First-principles data

According to r2SCAN, Ca3MgCu [#11] has a quadrupole coupling size (Cu) of 12.8 MHz and a highest NQR line (Cu) of 6.84 MHz.
According to r2SCAN+U, Cu2MgV2O8 [C2/m] has a quadrupole coupling size (Mg) of 3.97 MHz, a highest NQR line (Mg) of 1.11 MHz, a field gradient Vzz (V) of -1.52 ×10²¹ V/m², a field gradient's asymmetry (V) of 0.55, a quadrupole coupling size (V) of 1.91 MHz and a highest NQR line (V) of 0.397 MHz.